According to PBEsol, a single adatom of Mo on Cu(111) with one quarter of its top-layer sites taken by Ru (remark: the adatom is metastable, as it's lower once it enters or rearranges the surface; the added element's arrangement is assumed) has an energy change on swapping places with a surface atom of -1.443 eV.
At the RPBE level, Mo/Co(10-10) (single adatom) (remark: functionals disagree on its spin) shows an energy change on swapping places with a surface atom of -0.217 eV.